{"compound": "YGa", "space_group": "Cmcm", "method": "DFT-r2SCAN", "D(E) averaged from about 0.4 eV below to about 0.4 eV above EF [states/eV per atom]": 0.671}
{"compound": "Hf4Zr3Ti3Cu2", "space_group": "R-3m", "method": "SOGGA", "enthalpy of formation [eV atom⁻¹]": 0.08}
{"compound": "Ti3SiN2", "space_group": "P63/mmc", "system": "neutral O_{i}, 48-atom cell", "method": "DFT-HSE06", "D(E) averaged from about 0.4 eV below to about 0.4 eV above EF [states/eV per atom]": 0.286}
{"compound": "GeTiSe3", "space_group": "R-3", "system": "2D form, 1 layer", "method": "DFT-r2SCAN", "D(E) averaged from about 0.2 eV below to about 0.2 eV above EF [states/eV per atom]": 0.637, "degree of spin polarisation around EF [%]": 61.91, "largest local magnetic moment (spin contribution) [μB]": 0.619}
{"compound": "FeCo3Ni8", "space_group": "P-31m", "method": "DFT-HSE06", "remark": "doubtful: the cell isn't fully relaxed", "enthalpy of formation [eV atom⁻¹]": -0.09}
{"compound": "PbSn2SSe2(110)", "space_group": "I4/mmm", "system": "14.8 Å film", "method": "vdW-DF3-opt1", "remark": "doubtful: the gap is so narrow that the bands may be crossed or inverted", "theoretical direct gap Eg,dir [eV]": 0.126}
{"compound": "In2GaAl3Sb6", "space_group": "Pm", "system": "neutral O_{i}, 24-atom cell, from the pure elements", "method": "DFT-r2SCAN", "formation energy E_f [eV]": -2.13}
{"compound": "Ir3Pt", "space_group": "I4/mmm", "system": "neutral C_{i}, 32-atom cell, Pt-rich", "method": "optB86b-vdW", "remark": "doubtful: it includes the strain energy of another functional's geometry", "formation energy E_f [eV]": 2.41}
{"compound": "Ag3ICl2Br6", "space_group": "C2/m", "method": "PBEsol+D3", "remark": "doubtful: it includes the strain energy of another functional's geometry", "enthalpy of formation [eV atom⁻¹]": -0.36}
{"compound": "Mg6TeSe5", "space_group": "C2/m", "method": "DFT-HSE06", "θD^el [K]": 371.0}
{"compound": "Co5Ga4Ge", "space_group": "P4/mmm", "method": "DFT-PBEsol", "C13 [GPa]": 169.5, "C33 [GPa]": 243.2, "C44 [GPa]": 83.87, "largest local magnetic moment (spin contribution) [μB]": 0.572, "Poisson's ratio νH in the Hill approximation": 0.354, "longitudinal wave velocity of the polycrystalline aggregate [km/s]": 5.472}
{"compound": "AlGa5P2As4", "space_group": "C2/m", "method": "DFT-r2SCAN", "crystallographic density Dx [g/cm³]": 5.623, "nearest-neighbor distance averaged over all atoms [Å]": 2.577, "a-axis length [Å]": 6.394, "unit cell dimension b [Å]": 11.27, "unit-cell edge length c [Å]": 6.429, "interaxial angle β in the conventional cell [degrees]": 110.0}
{"compound": "W2TiSiC4", "space_group": "P3m1", "system": "B_{C} (next to 4 W), 1 in 16", "method": "DFT-HSE06", "remark": "doubtful: the average over energy may be far from the value at the Fermi level itself, and can even change the other way", "D(E) averaged from about 0.4 eV below to about 0.4 eV above EF [states/eV per atom]": 0.287}
{"compound": "InPd4Sb3", "space_group": "Imm2", "method": "MACE-MPA-0 (machine-learned potential)", "atomic volume [Å³/atom]": 21.0}
{"compound": "Sc3C2Sb", "space_group": "P63/mmc", "system": "neutral Sb vacancy, 36-atom cell, from the pure elements", "method": "MS-B86bl", "remark": "doubtful: it includes the strain energy of another functional's geometry", "formation energy E_f [eV]": 1.30}
{"compound": "Sc2Ni2Se7", "space_group": "Fd-3m", "method": "DFT-PBEsol", "enthalpy of formation [eV atom⁻¹]": -0.84}